When In<sub>8</sub>N<sub>2</sub>AsP<sub>3</sub>Sb<sub>2</sub> in C2 is calculated with DFT-PBEsol, the R at 589 nm is 36.43 %, the real refractive index (589 nm) is 3.465, the k at 589 nm is 1.367, the real refractive index (193 nm) is 1.145 and the k at 193 nm is 2.296.

We ran TPSS on YbPt<sub>5</sub> in P6/mmm (+2.4% uniaxial strain along [0001]) (remark: doubtful) and found that its elastic strain energy is 9.993 meV/atom.